DFT results

RPBE run on interstitial N at the Σ3 (112)[1-10] symmetric tilt grain boundary in CsCl-type RuAl, one solute atom per 0.87 nm² (remark: not checked against measurements) finished: most negative segregation energy from an interstitial site in bulk RuAl (negative if segregation is favoured) = -0.96 eV